formula; space group; system; method; vacuum work function [eV]
CaRhSn2; -; (001) slab, about 15 Å thick; DFT (r2SCAN); 4.09
In3Ga2Te5; C2/m; (100) surface, 10.9 Å film; DFT (PBEsol); 4.40
YAg2In; -; (110) slab, about 10 Å thick, with Cd for the outermost Ag; HSEsol; 4.13
Mg4Pt3; R-3m; (0001) surface, 7.1 Å film; DFT (r2SCAN); 3.19
Au8Ag3; -; (100) slab, about 13 Å thick ({510} on the underlying cubic axes), with Cu for the outermost Au; DFT (PBEsol); 4.79
YO; R-3m, No. 166; (11-20) surface, 10.7 Å film; r²SCAN+rVV10; 2.76
W4MoSi10; C2/m, No. 12; (100) surface, 8.3 Å film; DFT (r2SCAN); 4.50
YScGa; P4/nmm, No. 129; (100) surface, 6.4 Å film; r²SCAN+D3(BJ)+SOC; 3.16